Calculated properties

With DD-PBE0 on HSE06 geometries, we obtain for Sc on Mg's site in MgO (Fm-3m) (charge 0, spin 1/2, about D4h symmetry, nucleus: O with 5 Mg at 2.02 to 2.11 Å and 1 Sc at 2.21 Å, 2.21 Å from the atom with the most spin, mean of 4 alike) an isotropic part of the ¹⁷O hyperfine tensor of 1.04 MHz, an anisotropic ¹⁷O hyperfine coupling constant b (A∥ = a + 2b) of -4.32 MHz, a ¹⁷O quadrupole coupling constant of -0.76 MHz and a net spin within the atom's Voronoi cell of 0.040 electrons.